an uncharged 180° domain wall in an NbOI2-type monolayer of NbOCl2, started between two pairs of chains, two walls per 2 cells by LDA (remark: not checked against measurements; the wall may be at a saddle, and functionals differ widely) → σDW (negative if stripe domains are more stable) 0.10 meV/Å, polar displacement ratio u_max/u0 (peak between walls over uniform layer) 0.92
Br/Al3Ti(110) adlayer system with atomic Br on the Al termination, cell cross-section 1.4 nm^2 by RPBE//rev-vdW-DF2 (remark: not checked against measurements; the surface itself rearranges; at best metastable in rev-vdW-DF2; may be far too high, as forms that rebuild the surface were set aside) → average formation energy per adsorbate with respect to Br2 gas, 9.3 adsorbates/nm² -1.26 eV
gaseous CrCp2, name: bis(cyclopentadienyl)chromium by ωB97X-D3(BJ) → zero-point energy EZP 4.603 eV
SiH2Br2 on the silicon-terminated (021) surface of C49-phase TiSi2 (lattice parameters a < c < b) by optB88-vdW//rev-vdW-DF2 (remark: the same calculation in rev-vdW-DF2 missed its lab check on binding energies; some starts fell apart, so it may be short-lived) → adsorption free energy in the harmonic approximation at 200 °C and 10 Pa 0.75 eV, adsorption free energy in the harmonic approximation at 300 °C and 10 Pa 0.99 eV, adsorption free energy in the harmonic approximation at 400 °C and 10 Pa 1.23 eV
gaseous ZnCl2(OH2), name: aquadichlorozinc by ωB97M-V//ωB97X-D3(BJ) → Cl 3p component of the MO emptied upon vertical ionization 97 %, root-mean-square orbital radius r_rms of the electron removed by vertical ionization 2.3 Å
wurtzite-structure AlN with an overall cation-site B fraction of 25% and the dopants filling adjacent cation layers along c in turn, monodomain state, Al36B12N48 cell at its equilibrium lattice parameters by LDA (remark: not checked against measurements) → piezoelectric stress coefficient e33 1.49 C m⁻², piezoelectric stress coefficient e31 -0.48 C m⁻², piezoelectric stress coefficient e15 -0.42 C m⁻², effective piezoelectric stress coefficient e31,f of a clamped film -0.92 C m⁻²
cubic magnesium oxide (MgO) (Fm-3m, No. 225), coherent twin on (111) whose composition plane is an anion layer, with a periodicity of 29 Å by HSE06 on r2SCAN geometries (remark: not checked against measurements) → computed BGN 0.357 eV, ΔEv relative to the perfect crystal 0.354 eV, conduction band offset relative to the perfect crystal (positive upward) -0.003 eV, computed Eg without the fault 6.539 eV
o-Hf0.5Zr0.5O2(100) on a-SiO2, Si atom (bonded to 3 O at 1.64 to 1.73 Å and 1 Hf at 2.83 Å; 1.3 Å from the defect's centre; 0.4 Å into the amorphous SiO2 from the interface) at an O vacancy (charge -1; spin moment 1 μB; 0.3 Å into the orthorhombic Hf0.5Zr0.5O2 from the interface) in a stack by PBEsol ΔSCF on HSE06 geometries (remark: atoms' shifts narrowly missed their lab check; one small model of the interface; the alloy is an ordered stand-in; the frozen core made Si's shifts 12% too large in test molecules) → Si 2p ΔBE, initial-state part (with defect minus without, same atom) -0.96 eV, final-state contribution to the Si 2p core-level shift relative to the same atom without the defect -0.66 eV
an isolated pair of neutral Cd and Te atoms, lowest electronic state found, head-on collision, by centre-of-mass energy by scalar-relativistic CCSD(T) (remark: not checked against measurements) → minimum approach distance at an energy of 1 eV 2.121 Å, minimum approach distance at an energy of 3 eV 1.981 Å, minimum approach distance at an energy of 10 eV 1.756 Å, minimum approach distance at an energy of 30 eV 1.511 Å, minimum approach distance at an energy of 100 eV 1.234 Å
gaseous HfCl3(OAc)⁺, doublet, cation of: (acetato)trichlorohafnium by ωB97X-D3(BJ) → Hirshfeld charge on Hf 0.85 e, minimum Hirshfeld charge on a single Cl atom -0.07 e, Hirshfeld charge of the most positive chlorine atom 0.08 e, Hirshfeld charge on the acetato ligand 0.05 e, Hirshfeld ρs(Hf) 0.00, min. Hirshfeld spin on one Cl atom 0.00
SH on Se's site in free-standing monolayer InSe by dielectric-dependent range-separated hybrid r2SCAN (remark: such values missed their lab check) → charge-state transition level (+/−) referenced to the VBM 2.09 eV, charge-state transition level (+/−) under the CBM 1.09 eV, ε(+1/-1) − E_vac -4.86 eV
H/Si(100)-(2×1) at one H per dimer atom, reaction Si-H* + HfCp(OMe)3 → Si-Hf(C5H5)(OMe)2* + MeOH (HfCp(OMe)3 = (cyclopentadienyl)trimethoxohafnium), supercell area 1.18 nm², p_gas = 10 Pa by transition-state theory on HSE06-D3(BJ)//r2SCAN+rVV10 (remark: r2SCAN+rVV10 missed its lab check on sticking probabilities; with estimated vibrations) → log10 of the surface reaction rate constant relative to the adsorbed state, k in s⁻¹, T = 250 °C 1.2
amorphous InGaZnO4 of low density (5.53 g/cm³), O atom (neighbours Ga at 1.83 Å (which has 4 O), Zn at 2.00 Å (5 O), In at 2.12 Å (4 O); 2.41 Å from the defect) at an O vacancy holding one H (charge 0; as H on metal; the missing O was bonded to 1 In and 2 Ga; nearest metals Ga at 1.7 Å, In at 2.3 Å, Ga at 2.5 Å, Ga at 3.5 Å and Zn at 3.6 Å) by LAK on r2SCAN geometries (remark: not checked against measurements; a learned potential made the glass; it may ionize in a larger cell; this form is never the stable one in HSE06) → A_iso(¹⁷O) -54.2 MHz, principal ¹⁷O HFCC (smallest in magnitude) -44.2 MHz, intermediate-magnitude principal value of the ¹⁷O hyperfine tensor -44.4 MHz, largest-magnitude principal value of the ¹⁷O hyperfine tensor -73.9 MHz
ionizing collision of an electron with a free AlHI2 molecule producing AlHI + I⁺ + 2e by ωB97M-V//ωB97X-D3(BJ) (remark: not checked against measurements) → thermodynamic threshold energy at 0 K 13.78 eV
monoclinic hafnia, point defect N_O, O site surrounded by 3 Hf atoms averaging 2.08 Å away, m_tot(q = +3) = 0 μB, m_tot(q = +2) = 1 μB, q = +3 not in its ground-state configuration by HSE06 (remark: one charge is never the lowest (negative U); a lower electronic state was found; the host also self-traps holes; such energies were too low in their lab check) → vertical excitation energy from the VBM to the defect level, initial charge state +3 1.94 eV
rutile TiO2 with 1 In_Ti and 1 Li_i per 8-f.u. cell, lowest-energy config. found, stress = 0, SG P1, ideal rutile axes, a ≤ b by PBEsol (remark: not checked against measurements) → cell length a 4.652 Å, cell length b 4.790 Å, unit cell parameter c 2.961 Å, volume per f.u. 32.97 Å^3, maximum lattice angle deviation from 90° 2.1 °
a-Si3N4 with 4.3 NH2/nm² and 4.3 NH/nm², HfCl4 adsorbed on a full inhibitor layer of hexafluoroacetylacetone (enol) (bound by Hhfac + NH2* → C5HO2F6* + NH3; 1.7 per nm²), less one molecule per cell,, supercell area 1.16 nm², p_gas = 10 Pa by transition-state theory on ωB97M-V//r2SCAN+rVV10 (remark: not checked against measurements; one patch of a glass that a learned potential made; the slab has a lower form; with estimated vibrations) → log10 θeq of the intact molecule at 250 °C, neglecting reactions 0.0
amorphous In-Ga-O with In:Ga = 1:2, O atom (bonded to 1 In and 2 Ga; 2.88 Å from the defect) at interstitial H (charge -1; as H on metal; nearest metals In at 1.8 Å, Ga at 2.1 Å, Ga at 3.1 Å, Ga at 3.4 Å and Ga at 3.7 Å) by r2SCAN (remark: not checked against measurements; a learned potential made the glass; usually not the lowest form at this charge; without the cell's charged background, about 0.2 eV higher per unit of positive charge; with the core hole its sign may differ) → initial-state ΔBE(O 1s) vs. the O mean in the defect-free film -0.22 eV, change in the atom's initial-state O 1s binding energy on introducing the defect -0.46 eV
amorphous In-Ga-O with In:Ga = 1:1, In atom (bonded to 5 O at 2.03 to 2.41 Å), sample 3, generated by quenching, no defect introduced by r2SCAN (remark: such values missed their lab check, which had only other elements; a learned potential made the glass) → QCC C_Q for In-115 -311 MHz, EFG asymmetry parameter η 0.57
amorphous 2:1:2 indium-gallium-zinc oxide, Zn atom (bonded to 4 O; 3.61 Å from the defect) at interstitial H (charge -1; as H on metal; nearest metals In at 1.8 Å, In at 2.0 Å, In at 3.0 Å, Ga at 3.0 Å and Zn at 3.2 Å) by HSE06 on r2SCAN geometries (remark: such values missed their lab check; a learned potential made the glass; usually not the lowest form at this charge) → ⁶⁷Zn quadrupolar coupling constant C_Q -14.6 MHz
the gas-phase ion-pair formation e⁻ + AlH2(nPr) → AlH(nPr)⁺ + H⁻ + e⁻ by r2SCAN-D4//ωB97X-D3(BJ) (remark: not checked against measurements) → thermodynamic threshold energy at 0 K 9.06 eV
SiH4 adsorbed on AlN(10-10), with one F on each top Al and one H on each top N, coverage 1.08 per nm², intact by ωB97M-V//r2SCAN+rVV10 (remark: not checked against measurements) → E_slab+ads − E_slab − E_ads,free -0.33 eV
the aqueous cleavage of the Si-Si bond of Si(SiH3)2(OH)-SiH3 (a cluster model of silicon) by HF, 4 further explicit waters, etchant at 1 mol/L, associative path by ωB97M-V/SMD//B3LYP-D4 (remark: this method missed its lab check) → electronic energy ΔE of the product complex referenced to the free reactants -133.4 kJ/mol
N2H4* → NH2NH* + H* on Ru(0001) precovered with 5.9 NH/nm², cell cross-section 1.02 nm^2 by rev-vdW-DF2 (remark: this method missed its lab check on clean surfaces' barriers; any barrier to entering the layer is left out) → ETS relative to the gas-phase reactant -0.59 eV